Simulation summary

DFT (r2SCAN) predicts that Ba2MgGa3Sn4 (P-4m2) has a reflectance at 450 nm of 61 %, a reflectance at 550 nm of 59 %, a reflectance at 633 nm of 56 % and a reflectance at 650 nm of 56 %.
DFT (r2SCAN) predicts that ordered InSn<sub>0.5</sub>Si<sub>0.5</sub>P<sub>2</sub> (Fmm2, No. 42) has a reflectance at 450 nm of 40 %, a reflectance at 550 nm of 37 %, a reflectance at 633 nm of 40 % and a reflectance at 650 nm of 41 %.
DFT (r2SCAN) predicts that Cu<sub>4</sub>MgAs<sub>2</sub> (P4<sub>2</sub>/mnm, No. 136) has a reflectance at 450 nm of 54 %, a reflectance at 550 nm of 57 %, a reflectance at 633 nm of 49 % and a reflectance at 650 nm of 48 %.
DFT (r2SCAN) predicts that Pd<sub>3</sub>Ca<sub>2</sub>P<sub>3</sub> (Immm, No. 71) has a reflectance at 450 nm of 39 %, a reflectance at 550 nm of 37 %, a reflectance at 633 nm of 43 % and a reflectance at 650 nm of 43 %.
DFT (r2SCAN) predicts that ZrPt2In7 (I4/mmm) has a reflectance at 450 nm of 56 %, a reflectance at 550 nm of 59 %, a reflectance at 633 nm of 55 % and a reflectance at 650 nm of 55 %.
DFT (r2SCAN) predicts that CaMg3Cu2 (P6/mmm) has a reflectance at 450 nm of 72 %, a reflectance at 550 nm of 79 %, a reflectance at 633 nm of 80 % and a reflectance at 650 nm of 81 %.
DFT (r2SCAN) predicts that ZnAu<sub>2</sub>AgMg<sub>2</sub>Sc<sub>2</sub> (P-4m2, No. 115) has a reflectance at 450 nm of 36 %, a reflectance at 550 nm of 48 %, a reflectance at 633 nm of 59 % and a reflectance at 650 nm of 62 %.
DFT (r2SCAN) predicts that AgPt<sub>6</sub>Fe (P4/mmm, No. 123) has a reflectance at 450 nm of 69 %, a reflectance at 550 nm of 71 %, a reflectance at 633 nm of 72 % and a reflectance at 650 nm of 72 %.